DFT results

pristine AlN(10-10), N atom (bonded to N and O) of intact adsorbed N2O, coverage = 1.08/nm2 by r²SCAN on r²SCAN+rVV10 geometries (remark: less sure, as electrons probably drifted into a level that the hole pulls down) → Q_Bader of N (final state, incl. core-hole charge) -0.16 e, number of electrons gained by the adsorbate on core-hole formation from Bader analysis, which overestimates the charge transfer 0.48